First-principles data

We ran CCSD(T)//PBE0-D3(BJ) on the gas-phase reaction Al(CH3CH(CH2)CH3)2F → Al(CH3CH(CH2)CH3)F + CH3CH(CH2)CH3 (remark: not checked against measurements) and found that its ΔH_rxn at 298 K is 329.4 kJ/mol.
When Cl substituting for Si at the (101) twin boundary in C54 TiSi2 (one solute atom per 0.80 nm², with a the shortest axis and c the longest) is calculated with PBEsol (remark: not checked against measurements), the Rice-Wang change in work of separation per solute atom, solute left in its as-cleaved position (negative if embrittling) is -3.01 eV.
We ran optB88-vdW//r2SCAN+rVV10 on the reaction [C2H3O2]* + MoF6 → F* + [C2H3O2]MoF5 at a full inhibitor layer of acetic acid (bound by AcOH + OH* → C2H3O2* + H2O; 3.4 per nm²) on amorphous SiO₂ surface bearing 4.1 OH groups per nm² (surface cell area 1.45 nm²) (remark: not checked against measurements; one patch of a glass that a learned potential made; the separated products may be too high; the slab has a lower form) and found that its ΔE_rxn (separated reactants → separated products) is -0.01 eV.
When the reaction HfCp(OMe)3 → Hf(OMe)3* + C5H5* (HfCp(OMe)3 = (cyclopentadienyl)trimethoxohafnium) on clean Co(0001) (supercell area 0.84 nm², p_gas = 10 Pa) is calculated with transition-state theory on optB88-vdW//r2SCAN+rVV10 (remark: r2SCAN+rVV10 missed its lab check on sticking probabilities; crowded by its periodic images; the saddle covers only part of the step; the saddle may be that of another motion; with estimated vibrations), the log10 of the first-order rate constant for reaction of the adsorbed species, in s⁻¹, at 250 °C is 6.8.
When WCl₃⁻ formation by gas-phase elimination of atomic S from WSCl₃⁻ is calculated with ωB97M-V//ωB97X-D3(BJ) (remark: not checked against measurements), the ΔE_diss(0 K) is 5.54 eV.
We ran ωB97M-V/C-PCM//B3LYP-D4 on aqueous-phase Si–O bond scission in the SiO₂ cluster model SiF₃-OSiH₃ by HO₂⁻ without O–O cleavage in the anion (plus 3 explicit H2O, etchant conc. 1 M, proceeding associatively) (remark: this method missed its lab check; in ωB97M-V/SMD it lies below a neighboring minimum, so is no barrier from that side) and found that its Gibbs energy change from the separated reactants to the fifth transition state (Si–O bond rupture) at 25 °C is -35.6 kJ/mol.
When gaseous SnI4⁻ (doublet, anion of: tin tetraiodide) is calculated with ωB97X-D3(BJ), the zero-point energy EZP is 0.049 eV, the min. harmonic vib. freq. is 11 cm-1 and the largest harmonic wavenumber is 186 cm-1.
We ran PBEsol on the Σ41 (338)[1-10] symmetric tilt grain boundary in bcc Ta (remark: the same calculation in r2SCAN missed its lab check; may depend on the cell's size) and found that its γGB is 1.200 J/m^2.
When interstitial H in monoclinic ZrO2 [P21/c] (in the lowest form on its migration path) is calculated with HSE06 (remark: a rival form or path lies close; not checked against measurements), the relaxation volume in charge state +1 with the Fermi level at the valence band maximum is 0.9 Å^3 and the charge-state +1 relaxation volume, Fermi level pinned to the conduction band edge is 0.3 Å^3.
We ran r2SCAN+rVV10 on the reaction InMe3 → InMe2* + Me* (InMe3 = trimethylindium) on TiN(100) (clean surface) (surface cell area 1.16 nm²) (remark: not checked against measurements) and found that its reaction energy from the separated reactants to the adsorbed products, with the surface annealed is -1.25 eV.
We ran optB88-vdW//rev-vdW-DF2 on MoCl₄ adsorbed on Mo(110) with a precoverage of 10.7 NH nm⁻² (supercell area of 1.12 nm²) (remark: the same calculation in rev-vdW-DF2 missed its lab check on clean surfaces; the layer rearranges into a higher form than its reference, and a lower one may exist; an adsorbed state may be short-lived; it may split as it lands) and found that its adsorption energy relative to that on the clean surface (positive = destabilized) is 3.25 eV.
We ran PBE0-D3(BJ)//ωB97X-D3(BJ) on gaseous ZnH(iPr) (name: hydrido(isopropyl)zinc) (remark: not checked against measurements) and found that its vertical ionization potential is 8.79 eV and its adiabatic ionization energy is 8.16 eV.
When a Zn atom (neighbours O at 2.02, 2.06, 2.07 and 2.12 Å; H at 1.72 Å; nearest metal Zn at 2.82 Å; 1.72 Å from the defect) at an O vacancy holding one H (charge +1; as H on metal; the missing O was bonded to 2 Ga and 1 Zn; nearest metals Ga at 1.8 Å, Ga at 2.0 Å, Zn at 2.7 Å, Zn at 2.9 Å and Zn at 3.2 Å) in a-InGaZnO₄ cooled at a rate of 3 × 10¹² K/s is calculated with r2SCAN (remark: such values missed their lab check; a learned potential made the glass), the ⁶⁷Zn quadrupolar coupling constant C_Q is 17.3 MHz and the asymmetry parameter of the nuclear quadrupole interaction is 0.23.
We ran r2SCAN on cubic Al₃Sc [Pm3̄m] (L12 structure, in shear on (111) along [1-10], other stresses relaxed) and found that its separation of the aluminum–scandium neighbours most extended by the load when sheared to 0% strain is 2.887 Å, its separation of the aluminum–scandium neighbours most extended by the load when sheared to 1.4% strain is 2.904 Å, its separation of the aluminum–scandium neighbours most extended by the load when sheared to 3.5% strain is 2.932 Å, its separation of the aluminum–scandium neighbours most extended by the load when sheared to 7% strain is 2.983 Å, its separation of the aluminum–scandium neighbours most extended by the load when sheared to 10.5% strain is 3.046 Å and its separation of the aluminum–scandium neighbours most extended by the load when sheared to 14% strain is 3.118 Å.
We ran r2SCAN+rVV10//rev-vdW-DF2 on surface-bound CH₂CHC on IrSi (011) in the b < a < c axis setting, Si-terminated (remark: the same calculation in rev-vdW-DF2 missed its lab check) and found that its formation energy ΔEf with respect to gaseous CH₄ and H₂ is 3.64 eV.
When gaseous RhMeF2⁺ (quartet, cation of: difluoro(methyl)rhodium) is calculated with ωB97X-D3(BJ), the Rh-C internuclear distance is 2.066 Å, the center–ligand internuclear distance R(Rh–F) is 1.795 Å, the minimum bond angle θ(C–Rh–F) is 93 °, the widest angle at rhodium between Rh–C and Rh–F bonds is 95 ° and the θ_F-Rh-F is 172 °.
We ran r2SCAN on an O atom (bonded to 1 Ga and 2 Zn at 1.80 to 1.94 Å) (the lower in coupling of 2 such) in a-GaZnO (Ga:Zn = 1:2) (undefected host, quenched structure no. 2) (remark: such values missed their lab check; a learned potential made the glass) and found that its ¹⁷O quadrupolar coupling constant C_Q is 4.99 MHz and its asymmetry parameter of the nuclear quadrupole interaction is 0.56.
We ran ωB97M-V//ωB97X-D3(BJ) on gaseous TiCp(OMe)3 (name: (cyclopentadienyl)trimethoxotitanium) and found that its Ti 3d character of the excess-electron orbital in the relaxed anion is 80 %, its C 2p character of the excess-electron orbital in the relaxed anion is 6 %, its O 2p character of the excess-electron orbital in the relaxed anion is 6 %, its fraction of the relaxed anion's excess-electron orbital outside the occupied free-atom shells is 5 % and its r_rms of the extra electron's orbital in the relaxed anion is 1.3 Å.
When an isolated Cu adatom on W(110) whose top layer contains Mn at a fraction of 1/4 is calculated with r2SCAN+rVV10 (remark: this method missed its lab check on metal adatoms; the added element's arrangement is assumed), the Ead, free-atom reference (negative for exothermic adsorption) is -3.904 eV.
We ran r2SCAN with semicore states on an In atom (bonded to 5 O at 2.06 to 2.30 Å) in amorphous In-Ga-Zn oxide (In:Ga:Zn = 3:2:1) (defect-free, quenched sample 1) (remark: such values missed their lab check, which had only other elements; a learned potential made the glass) and found that its ¹¹⁵In NQCC (C_Q) is -163 MHz.
When the reaction Y-O + H2O → Y-OH + H-O of one molecule with one Y-O bond in glassy Y₂O₃ (avg. over 3 typical bond sites) is calculated with rev-vdW-DF2 on r2SCAN+rVV10 geometries (remark: the same calculation in r2SCAN+rVV10 missed its lab check on reaction energies; a learned potential made the glass; the search is unsure in glasses with a metal; many such bonds gave no path; at some sites the attacked bond doesn't fully break), the energy of the product minus that of the free molecule plus the empty glass is -0.59 eV.
When wurtzite GaN alloyed with Be and Zr at 16.7% and 16.7% of the cation sites, respectively (no applied stress, one SQS realization with cell contents Ga₃₂Be₈Zr₈N₄₈) is calculated with HSE06 (remark: the same calculation in r2SCAN+rVV10 missed its lab check), the electronic dielectric constant in the basal plane is 5.54 and the high-frequency dielectric constant parallel to the c axis is 5.67.
When the first transition state in the aqueous cleavage of the Hf-O bond of Hf(OH)3-OHf(OH)3 (a cluster model of HfO2) by HO2⁻ (keeping its O-O bond) (3 further explicit waters, etchant at 1 mol/L, a path on which the metal first binds the new group; at this point: Hf-O forms) is calculated with B3LYP-D4/C-PCM, the Hf–O_LG distance (LG: leaving group) is 2.163 Å, the abs(ν_imag) is 63 cm-1, the internuclear distance of the nascent Hf–O bond is 3.525 Å and the angle between the incoming and leaving groups at the reaction center is 72 °.
We ran harmonic transition-state theory on RPBE//rev-vdW-DF2 on the Al(CH₃)₂Cl₂* + Ti(CH₃)Cl₂* ⟶ Ti(CH₃)₂Cl₂* + Al(CH₃)Cl₂* step at the Al-terminated γ-TiAl (110) slab (remark: may include the slab's own magnetism; only an estimate, as no saddle converged) and found that its log10 of the forward rate coefficient in s⁻¹ per surface site at 200 °C, for unit coverages of the reactants is 0.4, its log10 of the forward rate coefficient in s⁻¹ per surface site at 300 °C, for unit coverages of the reactants is 2.3 and its log10 of the forward rate coefficient in s⁻¹ per surface site at 400 °C, for unit coverages of the reactants is 3.7.